compound & symmetry & system & method & remark & result \\
\hline
V interstitial in a-Si$_{3}$N$_{4}$ & - & total cell charge +1, mean over cells of the lowest-energy site & DFT-r2SCAN & this method missed its lab check; a learned potential made the glass; the guest binds to a flaw of the glass in some cells & nearest-neighbor distance of V 2.06 Å \\
silicon carbide (SiC) & P6$_{3}$mc & V replacing Si at the C-core Frank partial of vacancy type, 4H polytype, b = 1/4[0001], u = ⟨11-20⟩, stacking-fault plane (0001), lowest-energy core model found, linear defect density 1 per 12.3 Å & DFT-r2SCAN & - & nearest-neighbor distance of V at the dislocation core, charge state 0 1.92 Å; Loewdin partial charge of the vanadium atom at the dislocation core, for overall defect charge 0 1.09 e; Hirshfeld magnetic moment of V at the dislocation core in charge state 0 1.03 μ_B; core-centre distance of the minimum-energy site, charge 0 2.4 Å; excess Voronoi volume, in the undecorated dislocation core, of the lowest-energy site for defect charge 0 10.4 % \\